Computed values

According to DFT (PBEsol), an interstitial He atom in MnP-type NiSi in Pnma, orthorhombic (in the most stable geometry along its diffusion pathway) (remark: not checked against measurements) has a lowest principal value of the elastic dipole (positive if it expands the crystal) of 6.4 eV, a middle principal value of the elastic dipole (positive if it expands the crystal) of 8.3 eV and a highest principal value of the elastic dipole (positive if it expands the crystal) of 8.3 eV. According to DFT-LDA, wurtzite GaN alloyed with Sc at 50% of cation sites, where Sc-containing and Sc-free basal cation planes alternate (unstrained Ga24Sc24N48 supercell) (remark: not checked against measurements) has a longitudinal sound speed along c at open circuit of 6.86 km/s. According to PBEsol on HSE06 geometries, Ga incorporated on the Si sublattice adjacent to C incorporated on the O sublattice in low quartz (SiO2) (charge state -1, total spin 1, approximate point group C1) has a net spin on all the C atoms of 1.65 electrons, a net spin on all the Ga atoms of 0.03 electrons, a net spin on all the O atoms of 0.23 electrons and a net spin on all the Si atoms of 0.09 electrons. At the HSE06 (partly with r2SCAN force constants) + T-matrix and Boltzmann transport level, Sb incorporated on the C sublattice in 4H-SiC in P63mc, hexagonal (4H, hex. C site, net charge +1, excl. free-carrier scattering, orientation avg.) (remark: the same calculation in r2SCAN missed its lab check on dopants that give free carriers; the defect's scattering is probably a little low; from a small supercell, whose images affect the defect strongly) shows a threshold defect concentration (lowering the lattice thermal conductivity at 300 K by 10%) of 9.4e+17 cm⁻³ and a threshold defect concentration (lowering the lattice thermal conductivity at 300 K by 50%) of 3.1e+19 cm⁻³.